Computed values

| compound | space group | case | method | remark | result |
|---|---|---|---|---|---|
| CoPdNi | C2/m | - | EAM (force field) | - | volume 12.5 Å³ per atom |
| RhV | P4/mmm | Cd replacing Rh, 1 out of 16 | r2SCAN+D3(BJ) | - | density of states within about 0.4 eV of the Fermi level 0.928 states/eV per atom |
| TeSeO4 | Pmc2_1 | - | DFT (LDA) | - | hole mass (harmonic mean over directions) 2.009 m_e |
| (100) CuUPO surface | P4/nmm | film 3.7 angstroms in thickness | DFT-HSE06 | - | largest spin moment on one atom 1.648 μB |
| TiVCSi | Pmm2 | neutral V vacancy (12-fold site), 32-atom cell | DFT-PBEsol | doubtful: the average over energy may be far from the value at the Fermi level itself, and can even change the other way | density of states within about 0.4 eV of the Fermi level 0.671 states/eV per atom |
| GaAl2C | P63/mmc | (10-10) surface, 5.3 Å film | DFT-r2SCAN | - | mean distance to the nearest neighbour 2.172 Å; distance between the film's outermost nuclei 6.463 Å; shortest distance between two atoms 1.992 Å |
| (100) Nb8TaTi2 surface | C2/m | film 11.6 angstroms in thickness | HISS | - | calculated band gap 0.00 eV |
| Ni2PdPtFe2 | P4/mmm | - | DFT-HSE06 | doubtful: it includes the strain energy of another functional's geometry | energy of formation -0.23 eV per atom |
| (110) Zn2AgY3 surface | P4/mmm | film 10.0 angstroms in thickness | WC | - | work function 2.71 eV |
| Cr (chromium metal) | Pm-3n | substitutional Na dopant (12-fold site), 1 out of 32 | DFT-HSE06 | - | density of states within about 0.4 eV of the Fermi level 0.535 states/eV per atom |
| Co3Nb | - | (0001) film, roughly 14 Å in thickness, outermost Co sites occupied by Cu | DFT-r2SCAN | - | density of states within about 0.2 eV of the Fermi level 0.450 states/eV per atom; spin polarisation near the Fermi level -34.32 %; largest spin moment on one atom 0.813 μB |
| Bi4Pd4TeSe3 | R3 | - | DFT-r2SCAN | - | volume 23.6 Å³ per atom |
| (010) V2Sc2O7 surface | C2/m | film 8.9 angstroms in thickness | HISS | doubtful: the cells may differ in a second way, such as a distortion that only some of them made, so their differences needn't come from the stated change | calculated band gap 3.49 eV |
| (110) ZnNi2Sc surface | P4/mmm | film 11.0 angstroms in thickness | DFT-r2SCAN | - | work function 4.17 eV |
| AuAsTe | Pnma | - | revTPSS | - | density of states within about 0.4 eV of the Fermi level 0.298 states/eV per atom |
| Ag2SiTe3 | Cm | - | WC | - | calculated widest gap near the Fermi level 0.443 eV; calculated gap between filled and empty levels 0.443 eV |
| Sr2SnO4 (strontium orthostannate) | P4_2/ncm | Pb replacing Sr, 1 out of 8 | DFT-PBEsol | - | substitution energy 3.93 eV |
| Cr3HfTi2N6 | P3m1 | neutral Ti vacancy (site 2 of 2), 48-atom cell | PBEsol+DMFT | - | largest lasting moment of a d shell in the paramagnet 2.637 μB; largest instantaneous moment of a d shell 2.921 μB |
| Sn2Hg2Ag4Se3S5 | P1 | - | DFT-r2SCAN | - | energy of formation -0.30 eV per atom |
| TaSiTe | P4/nmm | sheet, layer count 2 | r2SCAN+rVV10 | - | work function 4.31 eV |
| Bi2Pd2TeSe | P2_1 | - | PET-MAD-S 1.6 (machine-learned potential) | - | bulk modulus 75 GPa |
| (100) AuK5Cl4 surface | C2/m | film 12.9 angstroms in thickness | DFT (LDA) | doubtful: it includes the strain energy of another functional's geometry | surface energy 0.48 J/m² |
| (100) Zn8Ir surface | I4/mmm | film 16.3 angstroms in thickness | HISS | - | density of states within about 0.2 eV of the Fermi level 0.258 states/eV per atom |
| zircon-type BVO | - | - | DFT-PBEsol | - | energy of formation -2.02 eV per atom |
| Zn7S4Se3 | Cm | Cd replacing Zn (site 4 of 7), 1 out of 14 | r2SCAN+SOC | - | substitution energy 0.46 eV |
| Mg4AlTaO8 | F-43m | W substituting for Ta, 1 in 4 | MS-B86bl | - | calculated widest gap near the Fermi level 3.320 eV; calculated gap between filled and empty levels 0.000 eV |
| (001) AlAg2 surface | P4/nmm | film 12.0 angstroms in thickness | r2SCAN+rVV10 | - | surface energy 1.48 J/m² |
| Pt7AlGe2 | I4/mmm | - | MACE-MPA-0 (machine-learned potential) | without LO-TO splitting | top optical phonon 243 cm⁻¹ |
| Cd5Zn3S3Se5 | P3m1 | - | PET-MAD-S 1.6 (machine-learned potential) | - | bulk modulus 55 GPa |
| rock-salt GaN | Fm-3m | Cd substituting for Ga, 1 in 27 | DD-RSH-CAM | doubtful | net spin moment of the cell 0.250 μB; largest spin moment on one atom 0.027 μB |
| ZnRu2V | P4/mmm | - | r2SCAN+SOC | - | energy of formation -0.30 eV per atom |
| Ti2AlN | P63/mmc | Pb substituting for Ti, 6.25% Pb | DFT-PBEsol | - | density of states within about 0.4 eV of the Fermi level 0.438 states/eV per atom |